DFT results

monoclinic ZrO2(-111) hydroxylated to 4.5 bridged OH groups/nm², surface Zr atom (bonded to 8 O; 1.9 Å below the adsorbate-free surface's top heavy atom) beside intact adsorbed SiMe3(OEt), coverage 0.75 per nm² by HSE06 ΔSCF on r2SCAN+rVV10 geometries (remark: its lab check passed, but had no case like this; its calibration, in a metal, may not carry over; a bond of the surface opens; less sure for a transition metal in a compound) => E_B(Zr 3d5/2) (adsorbate-free surface E_vac = 0, calibrated to one experimental line) 186.28 eV